First-principles data

Ca$_2$AgO$_6$I (R3, rhombohedral), platinum at the silver position (PtAg), 1 in 4 | HSE06 (remark: doubtful: it includes the strain energy of another functional's geometry) | substitution energy: 2.27 eV
B1 NpTe, bromine at the tellurium position (BrTe), 1 in 16 | GGA-PBEsol | substitution energy: 0.24 eV